Calculated properties

Formula & Case & Method & Remark & Result \\
\hline
β-Si3N4(0001) with 6.0 OH and 6.0 NH per nm² & reaction Ru(tmm)(CO)3 → Ru(tmm)(CO)2* + CO (Ru(tmm)(CO)3 = tricarbonyl(trimethylenemethane)ruthenium) at a full inhibitor layer of (dimethylamino)trimethylsilane (bound by SiMe3(NMe2) + H* → SiC3H9* + C2H7N; 2.0 per nm²), 1.50 nm² cell, gas at 10 Pa & transition-state theory on optB88-vdW//r2SCAN+rVV10 & not checked against measurements; a higher saddle may lie on the way; an unconfirmed saddle; the slab has a lower form; with estimated vibrations & Arrhenius activation energy of the reaction from the adsorbed state (250 °C) 2.92 eV; log10 of the rate constant of the reaction from the adsorbed state in s⁻¹ (250 °C) -14.6; log10 of the reverse rate constant in s⁻¹ (250 °C) 8.9; log10 of the reaction probability per collision (250 °C) -27.9 \\
Ru(10-15) with adsorbed CH$_3$CH(CH$_3$)CH$_2$CH(CH$_3$)CH$_3$ & - & rev-vdW-DF2 & this method missed its lab check & adsorption energy (negative if bound) -1.08 eV; formation energy (against CH4(g) and H2(g)) 2.66 eV \\
amorphous phase of In-Ga-Zn-O with 10:1:1 cation stoichiometry & O atom (bonded to 3 In and 1 Ga at 1.99 to 2.16 Å), quenched, defect-free, sample ID 2 & HSE06 on r2SCAN geometries & such values missed their lab check; a learned potential made the glass & quadrupole coupling C_Q of ¹⁷O -2.02 MHz \\
H$_2$SO$_4$-assisted Si-O hydrolysis step in aqueous etching of SiO$_2$ (modeled by the Si(OH)$_2$F-OSiH$_3$ cluster) & associative mechanism, 3 additional explicit waters, preformed etchant complex at 1 mol/L & PBE0-D3(BJ)/SMD//B3LYP-D4 & this method missed its lab check & Gibbs energy barrier at 25 °C (largest rise from the reactants or any minimum reached first) 66.5 kJ/mol; log10 of the Eyring rate per bond in s⁻¹ (25 °C, 1 mol/L of preassociated etchant) 1.1 \\